A surface In atom (bonded to 4 F and 3 O; 2.1 Å below the surface's top heavy atom) of surface-fluorinated (111)-oriented bixbyite In₂O₃ (fluorine areal density 10.1 nm⁻²) was studied in HSE06 ΔSCF on r²SCAN+rVV10 geometries (remark: its lab check passed, but had no case like this; one of several forms of this termination; its calibration, in a metal, may not carry over), where its core-level In 3d5/2 binding energy (from the vacuum level, calibrated to one measured line) equals 451.68 eV. Within r²SCAN ΔSCF on r²SCAN+rVV10 geometries, a surface In atom (bonded to 4 O, and to N of the adsorbate; 1.1 Å below the adsorbate-free surface's top heavy atom) beside intact adsorbed Hf(NMe2)4 on InGaZnO₄ (amorphous, bare surface) (coverage 0.86 × 10¹⁴ cm⁻²) (remark: its lab check passed, but had no case like this; one small patch, and a learned potential made the glass; partly dissociated, with a bond stretched by over 18%; its calibration, in a metal, may not carry over) is found to have a core-level In 3d5/2 binding energy (from the vacuum level of the adsorbate-free surface, calibrated to one measured line) of 450.20 eV.